Calculated properties

compound	symmetry	method	interband ε2 (0.5 eV)	interband ε2 (0.75 eV)	interband ε2 (1 eV)	interband ε2 (1.25 eV)	interband ε2 (1.5 eV)	interband ε2 (2 eV)
HfMoSi	Pnma, #62	r2SCAN meta-GGA	63	45	31	26	23	22